Computed values

[r2SCAN meta-GGA] TaRhPt2 (P4/mmm): E_form = -0.72 eV atom⁻¹